DFT results

Calculations on Pa2O2SeS2 in R-3m with r²SCAN+rVV10 yield a Se 4p electron count per atom (filled states) of 4.4, an occupied Se 4p band center relative to the valence band maximum of -2.10 eV, a S 3p electron count per atom (filled states) of 4.3 and an occupied S 3p band center relative to the valence band maximum of -2.15 eV.
Calculations on Tl2Po5 in C2/m, #12 with r²SCAN+rVV10 yield a Tl 6s electron count per atom (filled states) of 1.9, a Tl 6s-band center vs. EF (occupied states) of -5.28 eV, a Tl 6p electron count per atom (filled states) of 1.2, a Tl 6p-band center vs. EF (occupied states) of -3.46 eV, a Po 6p electron count per atom (filled states) of 4.0 and a Po 6p-band center vs. EF (occupied states) of -2.43 eV.
With r2SCAN, we obtain for YRu2Ge2B in P4/mmm, #123 an Y 4d electron count per atom (filled states) of 2.1, an Y 4d-band center vs. EF (occupied states) of -3.22 eV, a Ru 4d electron count per atom (filled states) of 7.4, a Ru 4d-band center vs. EF (occupied states) of -3.42 eV, a Ge 4s electron count per atom (filled states) of 1.3 and a Ge 4s-band center vs. EF (occupied states) of -9.98 eV.
With r²SCAN+rVV10, we obtain for Bi3SnSe6 in P21/m, #11 a Bi 6s electron count per atom (filled states) of 2.0, a Bi 6s-band center vs. EF (occupied states) of -10.43 eV, a Bi 6p electron count per atom (filled states) of 2.3, a Sn 5s electron count per atom (filled states) of 1.6, a Sn 5s-band center vs. EF (occupied states) of -6.27 eV and a Sn 5p electron count per atom (filled states) of 1.9.